MoOSe (P2<sub>1</sub>3) / GGA-PBEsol (remark: doubtful: the average over energy may be far from the value at the Fermi level itself, and can even change the other way) / density of states N(E) averaged over approximately E<sub>F</sub> ± 0.4 eV 0.858 states/eV per atom
Zn<sub>4</sub>Se<sub>3</sub>S (P-43m) / GGA-PBEsol / V/N 21.6 Å3/atom
InAs, slab model of the (110) surface, thickness: approx. 13 Å / PBE0@PBE / calculated energy gap 1.47 eV
MnGa (P2<sub>1</sub>3), (001) facet, 7.1 Å thick / GGA-PBEsol / average nearest-neighbor distance ⟨d<sub>NN</sub>⟩ 2.435 Å / slab thickness d between the centres of the outermost atoms 5.397 Å / shortest interatomic contact 2.387 Å
Al7As4Sb3 (R3m), neutral Al vacancy (site 2 of 7), 42-atom cell, from the pure elements / MACE-MPA-0 (machine-learned potential) / E<sub>f</sub> 1.78 eV
bcc Fe (Im-3m), (110) facet, 9.9 Å thick / GGA-PBE / net magnetic moment μ 2.24 μB per atom
HgSn3 (P63/mmc), (0001) surface, 5.5 Å film / GGA-PBEsol / workfunction 4.37 eV
InTaS2Se2 (Pm), Sn substituting for In, 1 in 4 / LDA / calculated occupied-unoccupied gap 0.000 eV
ScInGaN3 (Cm) / MACE-MPA-0 (machine-learned potential) / formation energy -0.69 eV/atom
Sb<sub>4</sub>SSe<sub>2</sub>Te<sub>3</sub> (Cm), 2D form, layer number N = 1 / PBE+D3(BJ) / average nearest-neighbor distance ⟨d<sub>NN</sub>⟩ 2.869 Å / out-of-plane distance between the outermost atoms 7.352 Å / unit-cell edge length a 4.097 Å / lattice constant b 7.070 Å
CdHgSeTe (R3m), (11-20) surface, 8.9 Å film / GGA-PBEsol / ionization energy 5.28 eV
Cd3Br5Cl (Cm) / PBE+D3(BJ) / V/N 28.5 Å3/atom